Calculated properties

compound & space group & functional & bulk elastic modulus [GPa] \\
\hline
tetragonal Sr$_{2}$SH$_{2}$ & I4/mmm & DFT (PBEsol) & 47 \\
orthorhombic TaPt intermetallic & Pmma & PET-OMAD-S (machine-learned potential) & 253 \\
tetragonal CoAuSn intermetallic & I4/mmm & DFT (PBEsol) & 138 \\
Mo3C2P & R32 & PET-OMAD-S (machine-learned potential) & 292 \\
BSi2As & I-42d & SOGGA & 115 \\
SrMgZnSi2 & I-4m2 & HSE06 hybrid DFT & 61 \\
orthorhombic Hg$_{2}$AgBSe$_{2}$S$_{2}$ & Pmn2$_{1}$ & DFT (PBEsol) & 66 \\
tetragonal Au$_{2}$BeSiTe$_{4}$ & I-4 & DFT (PBEsol) & 61 \\
monoclinic AlGaB$_{2}$P$_{4}$ & Pm & PET-OMat-S (machine-learned potential) & 105 \\
tetragonal Li$_{5}$PTe & P4/mmm & DFT (PBEsol) & 35 \\
orthorhombic Nb$_{5}$Pt intermetallic & Cmmm & DFT (PBEsol) & 207 \\
ZrTiSnTe6 & P3m1 & rVV10 & 31 \\
WTi2TaC4 & R3m & MACE-MPA-0 (machine-learned potential) & 320 \\
rhombohedral beryllium cadmium zinc telluride Be$_{2}$Cd$_{2}$ZnTe$_{5}$ & R3m & PET-OMat-S+D3(BJ) (machine-learned potential) & 48 \\
tetragonal ZrZnAg intermetallic & P4/nmm & DFT (PBEsol) & 110 \\
cubic lithium zirconium iridium silicide LiZrIrSi & F-43m & HSE06 hybrid DFT & 177 \\
orthorhombic BeCd$_{4}$Se$_{2}$Te$_{3}$ & Imm2 & DFT (PBEsol) & 49 \\
tetragonal barium hafnium nitride BaHfN$_{2}$ & P4/nmm & DFT (PBEsol) & 115 \\
monoclinic Hg$_{2}$Mg$_{3}$Se$_{3}$Te$_{2}$ & Cm & PET-OMat-S (machine-learned potential) & 39 \\
tetragonal barium silver gallium germanide BaAg$_{2}$GaGe & I4mm & HSE06 hybrid DFT & 54 \\
tetragonal ordered Hf$_{0.5}$Zr$_{0.5}$Ag & P4mm & DFT (PBEsol) & 127 \\
NbW5V2 & I4/mmm & PET-OMAD-S (machine-learned potential) & 247 \\
trigonal ordered Mg$_{0.125}$Zn$_{0.875}$S & P3m1 & SevenNet-l3i5 (machine-learned potential) & 66 \\
cubic Cs$_{2}$SiH$_{6}$ & Fm-3m & PET-OMAD-S (machine-learned potential) & 16 \\